Simulation summary

Crystal & Space group & System & Functional & Largest lasting moment of a d shell in the paramagnet [μB] & Largest instantaneous moment of a d shell [μB] & Mass enhancement of the quasiparticles \\
\hline
TiNiCuAl & No. 216 & external pressure of 8 GPa & PBEsol+DMFT & 0.087 & 1.632 & 1.177 \\